Calculations on one Ir atom on a free-standing trigonal-prismatic (1H) MoTe2 monolayer missing one Te atom from its upper face with HSE06+rVV10 on r2SCAN+rVV10 geometries (remark: not checked against measurements) yield an activation energy for passing through the sheet from above, starting from the landing site of 3.29 eV and an energy barrier for penetration through the sheet from below, measured from the landing site of 0.08 eV.
With PBEsol on r2SCAN geometries, we obtain for the coherent twin boundary on (111) in AlAs [F-43m] (a rotation twin) an electron potential energy discontinuity at the fault, positive if higher on the cation-face side of 0.024 eV.
Calculations on a Ge-for-N substitution in w-aluminium nitride (charge 0, spin 1/2, about C1 symmetry, nucleus: Al with 3 N at 1.87 to 1.89 Å and 1 Ge at 2.24 Å, 2.24 Å from the atom with the most spin) with HSE06 (remark: the isotropic part lacks core polarization) yield a ²⁷Al Fermi contact coupling A_iso of -9.54 MHz and a ²⁷Al dipolar hyperfine coupling b (A_∥ = a_iso + 2b) of 2.00 MHz.
Calculations on the reaction SiN(CH3)2* + H* → HN(CH3)2* + Si* on Si-terminated hexagonal MoSi2(10-11) with RPBE//rev-vdW-DF2 (remark: the saddle is only one stage's, and another may be higher; DFT didn't follow the whole path) yield an E_act vs. separately adsorbed reactants of 1.14 eV.
Calculations on hydroxylated bixbyite In2O3(111) with a bridging OH coverage of 3.4 per nm², in which 3.4 OH per nm² have been replaced by Cl (1.78 nm² surface cell) with r2SCAN+rVV10 yield a number of broken back bonds per cell of 0.0.
With B2GP-PLYP-D3(BJ)//ωB97X-D3(BJ), we obtain for the gas-phase electron-impact dissociative ionization e + SiClI → SiCl⁺ + I + 2e (remark: not checked against measurements) a thermochemical threshold at 0 K of 10.20 eV.
Calculations on an isolated system of one neutral cobalt atom and one neutral copper atom (lowest state found, E(AB) − E(A) − E(B)) with scalar-relativistic PBE0 (remark: not checked against measurements) yield an interaction energy at a separation of 0.6 Å of 630.7 eV, an interaction energy at a separation of 0.7 Å of 359.9 eV, an interaction energy at a separation of 0.8 Å of 217.5 eV, an interaction energy at a separation of 0.9 Å of 131.7 eV, an interaction energy at a separation of 1 Å of 79.53 eV and an interaction energy at a separation of 1.1 Å of 48.49 eV.
With ωB97M-V//ωB97X-D3(BJ), we obtain for the gas-phase dissociation SbH2Ph → SbHPh + H (remark: not checked against measurements) a BDE(0 K) of 2.71 eV.
With LAK on r2SCAN geometries, we obtain for an O atom (bonded to 3 In; to 4 In without the defect; 3.50 Å from the defect) at interstitial H (charge -1; as H on metal; nearest metals Zn at 1.7 Å, In at 1.8 Å, Ga at 2.5 Å, Zn at 3.3 Å and Zn at 3.3 Å) in amorphous InGaZnO4 (cooled at 270 K/ps) (remark: such values missed their lab check; a learned potential made the glass; usually not the lowest form at this charge; the sign means little, as η is near 1) a nuclear quadrupole coupling constant C_Q of ¹⁷O of -3.63 MHz.
With r2SCAN with semicore states, we obtain for an O atom (bonded to 2 In, 1 Ga and 1 Zn at 1.91 to 2.39 Å) in a-InGaZnO (In:Ga:Zn = 2:2:1) (melt-quench model no. 1, without defects) (remark: such values missed their lab check; a learned potential made the glass) a nuclear quadrupole coupling constant C_Q of ¹⁷O of -1.78 MHz.
Calculations on a Ga atom (bonded to 4 O and 1 H; to 4 O without the defect; 2.06 Å from the defect) at interstitial H (charge -1; as H on metal; nearest metals In at 1.9 Å, Ga at 2.0 Å, Ga at 2.1 Å, Ga at 2.8 Å and Zn at 3.4 Å) in a-InGaZnO (In:Ga:Zn = 4:2:3) with r²SCAN (remark: not checked against measurements; a learned potential made the glass; usually not the lowest form at this charge; without the cell's charged background, about 0.2 eV higher per unit of positive charge; with the core hole its sign may differ) yield a ΔE_B(Ga 1s, initial state) with respect to the pristine-film Ga average of 0.12 eV and an initial-state ΔBE(Ga 1s) vs. the same atom without the defect of 0.04 eV.
With r²SCAN, we obtain for substitutional B on the C site at the 30° Shockley partial dislocation in carbon (C) [Fd-3m] (Burgers vector 1/6⟨112⟩, line along ⟨110⟩, glide plane (111), core structure: glide set, with its core atoms paired along the line, one defect per 10.1 Å of line) (remark: this method missed its lab check in Si) a defect–dislocation binding energy at E_F = E_V + 0.07 eV, positive for attraction of 0.80 eV and a defect–dislocation binding energy at E_F = E_V + 4.16 eV, positive for attraction of 0.54 eV.
With rev-vdW-DF2//r2SCAN+rVV10, we obtain for the etch reaction ZrF4(s) + Hhfac(g) → ZrF3(hfac)(g) + HF(g) of bulk ZrF4 crystal [C2/c] (remark: only r2SCAN+rVV10 has a lab check's verdict) an overall reaction energy per removed atom of 1.91 eV.
Calculations on interstitial H in a non-crystalline In-Ga-Zn mixed oxide (In:Ga:Zn = 5:1:3 by moles of metal) (site-averaged, E_F at the CBM, relative to ½H2) with r²SCAN (remark: a learned potential made the glass; not checked against measurements) yield an E_f (q = +1) of -1.18 eV and a formation energy E_form at net charge -1, using only hydride-type structures at net charge -1 of 1.54 eV.
Calculations on interstitial H (charge 0; as H on metal; nearest metals Zn at 1.8 Å, Zn at 1.9 Å, In at 2.0 Å, Zn at 2.4 Å and Ga at 3.2 Å) in a-InGaZnO (In:Ga:Zn = 2:1:1) with r²SCAN (remark: not checked against measurements; a learned potential made the glass; this form is never the stable one in HSE06) yield a root-mean-square width of the entire electron spin resonance spectrum arising from indium, gallium and hydrogen hyperfine interactions of 20.1 mT, an RMS field spread σ_B of the whole In, Ga and H EPR hyperfine pattern about its center of gravity (largest single-nucleus contribution excluded) of 14.6 mT and a spin PR (fraction of the ~170-atom supercell) of 0.056.
Calculations on a vacant Ti site in rutile titanium(IV) oxide (charge -1, spin 1/2, about C1 symmetry, nucleus: O with 3 Ti at 1.89 to 2.03 Å, 2.46 Å from the atom with the most spin) with HSE06 (remark: this charge is never the stable one; the state is in doubt) yield an oxygen-17 hyperfine interaction tensor eigenvalue closest to zero of -5.24 MHz, a ¹⁷O A-tensor eigenvalue of intermediate magnitude of -5.39 MHz, a ¹⁷O A-tensor eigenvalue of largest magnitude of -21.3 MHz and a core-polarization contribution to the ¹⁷O isotropic hyperfine coupling constant of 4.22 MHz.